Calculated properties

[r²SCAN] rhombohedral InGa6P7 (R3, #146), neutral P vacancy (site 3 of 3), 28-atom host supercell: mean outward shift of the defect site's first shell of neighbours = -0.212 Å, largest shift of a host atom = 0.753 Å
[r²SCAN] monoclinic RbTlS (C2/m, #12), neutral Tl antisite on the S site, 36-atom host supercell: mean outward shift of the defect site's first shell of neighbours = 0.082 Å, largest shift of a host atom = 0.834 Å
[r²SCAN] trigonal CuAl5 (P-3m1, #164), neutral Al vacancy (site 2 of 3), 24-atom host supercell: mean outward shift of the defect site's first shell of neighbours = -0.022 Å, largest shift of a host atom = 0.045 Å
[PBEsol] Hf2Mn3Ge (R-3m), neutral Hf vacancy, 24-atom cell: mean outward shift of the defect site's first shell of neighbours = -0.026 Å, largest shift of a host atom = 0.220 Å
[r²SCAN] Ga5Al3Sb8 (Cm), neutral Sb vacancy (site 7 of 8), 48-atom cell: mean outward shift of the defect site's first shell of neighbours = -0.435 Å, largest shift of a host atom = 0.815 Å
[r²SCAN] La8IrPt5 (I-4), neutral Ir-on-Pt antisite (site 2 of 2), 28-atom cell: mean outward shift of the defect site's first shell of neighbours = -0.076 Å, largest shift of a host atom = 0.096 Å
[r²SCAN] monoclinic ordered ZnS0.375Te0.625 (Pm, #6), neutral Zn vacancy (site 5 of 8), 32-atom host supercell: mean outward shift of the defect site's first shell of neighbours = -0.073 Å, largest shift of a host atom = 0.187 Å
[r²SCAN] tetragonal TiRhAl5 (P4/mmm, #123), neutral Rh vacancy, 28-atom host supercell: mean outward shift of the defect site's first shell of neighbours = -0.070 Å, largest shift of a host atom = 0.071 Å
[r²SCAN] trigonal Cd2Hg3ZnSe6 (P3m1, #156), neutral Hg vacancy (site 2 of 3), 36-atom host supercell: mean outward shift of the defect site's first shell of neighbours = -0.239 Å, largest shift of a host atom = 0.273 Å
[PBEsol] cubic Mn2CoIn (F-43m, #216), neutral In antisite on the Mn site (next to 4 Co and 4 Mn), 32-atom host supercell (remark: doubtful): mean outward shift of the defect site's first shell of neighbours = 0.051 Å, largest shift of a host atom = 0.069 Å
[r²SCAN] orthorhombic Cu3VSe2Te2 (Cmm2, #35), neutral Cu antisite on the Te site, 32-atom host supercell: mean outward shift of the defect site's first shell of neighbours = 0.004 Å, largest shift of a host atom = 0.085 Å
[r²SCAN] trigonal Cd7HgSe7Te (P3m1, #156), neutral Se vacancy (site 5 of 7), 48-atom host supercell: mean outward shift of the defect site's first shell of neighbours = -0.457 Å, largest shift of a host atom = 0.856 Å
[r²SCAN] monoclinic YPtSi2 (P21/m, #11), neutral Pt antisite on the Si site (3-fold site), 32-atom host supercell: mean outward shift of the defect site's first shell of neighbours = 0.077 Å, largest shift of a host atom = 0.207 Å
[r²SCAN] cubic V7Ru (Im-3m, #229), neutral Ru vacancy, 32-atom host supercell: mean outward shift of the defect site's first shell of neighbours = -0.139 Å, largest shift of a host atom = 0.139 Å
[r²SCAN] tetragonal Ba9SrCa2 (P4/mmm, #123), neutral Ba vacancy (next to 4 Ba and 4 Ca), 24-atom host supercell: mean outward shift of the defect site's first shell of neighbours = -0.200 Å, largest shift of a host atom = 0.259 Å
[r²SCAN] tetragonal MgHfAl2 (P4/mmm, #123), neutral Mg antisite on the Hf site, 32-atom host supercell: mean outward shift of the defect site's first shell of neighbours = 0.005 Å, largest shift of a host atom = 0.053 Å
[r²SCAN] SnGe4Si (P1), neutral Sn vacancy (next to 4 Ge), 24-atom cell: mean outward shift of the defect site's first shell of neighbours = -0.170 Å, largest shift of a host atom = 0.434 Å
[r²SCAN] orthorhombic Cd4Hg2S5Te (C222, #21), neutral Cd vacancy, 24-atom host supercell: mean outward shift of the defect site's first shell of neighbours = -0.127 Å, largest shift of a host atom = 0.400 Å
[r²SCAN] tetragonal Nb14WZn (P4/mmm, #123), neutral Zn antisite on the Nb site (site 2 of 5), 32-atom host supercell: mean outward shift of the defect site's first shell of neighbours = -0.040 Å, largest shift of a host atom = 0.176 Å
[r²SCAN] cubic ordered Hg0.75Zn0.25S (P-43m, #215), neutral Hg vacancy, 32-atom host supercell: mean outward shift of the defect site's first shell of neighbours = -0.172 Å, largest shift of a host atom = 0.195 Å
[PBEsol] triclinic ordered Sn0.6Ge0.1Si0.3 (P1, #1), neutral Si antisite on the Sn site (site 4 of 6), 30-atom host supercell: mean outward shift of the defect site's first shell of neighbours = -0.174 Å, largest shift of a host atom = 0.208 Å
[r²SCAN] trigonal BaYPt2P2 (P-3m1, #164), neutral Ba vacancy, 24-atom host supercell: mean outward shift of the defect site's first shell of neighbours = -0.009 Å, largest shift of a host atom = 0.016 Å
[r²SCAN] rhombohedral Ti4C3O (R-3m, #166), neutral Ti vacancy (next to 6 C), 32-atom host supercell: mean outward shift of the defect site's first shell of neighbours = 0.068 Å, largest shift of a host atom = 0.075 Å
[r²SCAN] monoclinic AgSn2InTe4 (P2/m, #10), neutral Sn antisite on the Te site (next to 1 Ag, 2 In and 3 Sn), 32-atom host supercell: mean outward shift of the defect site's first shell of neighbours = -0.073 Å, largest shift of a host atom = 0.152 Å